Simulation summary

Cd4Zn2Se5Te (P3m1) | CAM-B3LYP | computed largest eigenvalue gap in the neighborhood of the Fermi level: 3.190 eV | computed E$_{LUMO}$ − E$_{HOMO}$: 3.190 eV
(100) Pt$_{5}$Rh$_{2}$Mo$_{2}$ surface (C2/m), film 16.5 angstroms in thickness | r2SCAN+SOC | N(E) within ~0.2 eV of E$_{F}$: 0.884 states/eV per atom
HfW2RuO8 (Cmm2), (010) surface, 6.9 Å film | PBEsol | surface energy σ: 1.18 J/m²
(010) PbCs$_{2}$SbH surface (P2$_{1}$/m), film 7.0 angstroms in thickness | r2SCAN | IP: 3.12 eV
(010) AlInAu$_{3}$ surface (P2$_{1}$/m), film 6.4 angstroms in thickness | v2-sregTM | work function: 4.49 eV
La2Pt4SnSi3 (P-4m2), neutral Si vacancy (5-fold site), 30-atom cell | r2SCAN | N(E) within ~0.4 eV of E$_{F}$: 0.485 states/eV per atom
Al$_{3}$ZnSc$_{2}$ (Pmm2) | HSE06 | ΔE$_{f}$: -0.51 eV/atom
Cu$_{2}$SrSe$_{2}$ (P$\bar{3}$m1) | r2SCAN | m$_{e}$*: 0.13 m_e
(010) Al$_{6}$Cu$_{2}$RuW surface (Amm2), film 8.5 angstroms in thickness | PET-OMAD-S (machine-learned potential) | surface energy σ: 1.50 J/m²
Al$_{7}$Ag$_{2}$LaCa$_{2}$ (R$\bar{3}$m) | N12-SX | N(E) within ~0.4 eV of E$_{F}$: 0.313 states/eV per atom
TlScFr$_{2}$Br$_{6}$ (Fm$\bar{3}$m), neutral interstitial thallium, 30-atom supercell | TM (remark: doubtful: the run may have ended in a false, metastable or unconverged electronic or spin state) | total magnetic moment per cell: 0.320 μB
(100) NaCsPo surface (P4/nmm), film 8.0 angstroms in thickness | HSE06 | conduction band minimum below the vacuum level: 2.27 eV
FeAc$_{2}$N$_{3}$ (Immm), ruthenium at the iron position, 1-in-6 replacement | r2SCAN | cell parameter a: 3.882 Å | lattice constant b: 3.875 Å | c lattice constant: 13.17 Å | mean dopant-site bond length (CN = 4): 2.064 Å | relative variation of the volume per atom: 0.481 %
Cd$_{4}$NaAs$_{3}$ (R$\bar{3}$m), gallium at the cadmium position (4-fold site), 1-in-16 replacement | r2SCAN | N(E) within ~0.4 eV of E$_{F}$: 0.089 states/eV per atom
normal spinel magnesium aluminium oxide, yttrium at the magnesium position, 1-in-8 replacement | PBEsol+U+SOC (remark: doubtful) | total magnetic moment per cell: 0.000 μB | largest local magnetic moment (spin contribution): 0.000 μB
Ti3Zn3N (Fd-3m), Co substituting for Zn (6-fold site), 1 in 12 | HSE06 | N(E) within ~0.4 eV of E$_{F}$: 0.521 states/eV per atom
thortveitite-type scandium pyrosilicate, arsenic at the scandium position, 1-in-8 replacement | r2SCAN (remark: doubtful: it includes the strain energy of another functional's geometry) | energy of substitution: 8.13 eV
(11$\bar{2}$0) PbAgLa surface (P6$_{3}$mc), film 4.9 angstroms in thickness | r2SCAN+SOC (remark: doubtful: the gap is so narrow that the bands may be crossed or inverted) | computed energy band gap: 0.13 eV
Cr3Si (Pm-3n), Na substituting for Si, 1 in 8 | r2SCAN | energy of substitution: 6.73 eV
orthorhombic barium silicide, rhenium at the silicon position (site 2 of 3), 1-in-16 replacement | PBEsol (remark: doubtful: the moment doesn't fit the electron count, so bands are partly filled on this k-mesh) | total magnetic moment per cell: 0.607 μB | largest local magnetic moment (spin contribution): 0.327 μB
C15 Co$_{2}$Zr (Fd$\bar{3}$m) | r2SCAN | N(E) within ~0.4 eV of E$_{F}$: 1.201 states/eV per atom
InTlF$_{3}$ (C2/m) | r2SCAN | cell parameter a: 15.27 Å | lattice constant b: 4.338 Å | c lattice constant: 5.752 Å | crystallographic density D$_{x}$: 6.752 g cm⁻³ | average nearest-neighbor distance ⟨d$_{NN}$⟩: 2.228 Å | lattice parameter β (conventional cell): 103.8 degrees
(100) NiCo$_{2}$TiSi$_{2}$ surface (Pmn2$_{1}$), film 5.4 angstroms in thickness | LDA (remark: doubtful: it includes the strain energy of another functional's geometry) | surface energy σ: 2.65 J/m²
AlCu$_{3}$Pt$_{4}$ (C2/m) | PBEsol (remark: doubtful: it relaxed to a cell whose proportions differ from the given one's by over 8%) | bulk elastic modulus: 223 GPa